First-principles data

Task: estimate the r²SCAN+rVV10 result for the etch step (*O)3SiF + HF(g) → (*O)2SiF2 + *OH (HF breaking the Si-O back bond) on α-cristobalite SiO$_2$ (101) slab, NH$_2$ coverage 4.9 nm⁻² (1.63 nm² surface cell) (remark: not checked against measurements; the surface is metastable, as it has a lower form).
Answer: binding energy of the reactant to the surface (negative if bound) -0.68 eV, energy change on forming the product from the separated reactants 0.03 eV and energy of reaction from isolated reactants to product at the most favorable site sampled -0.51 eV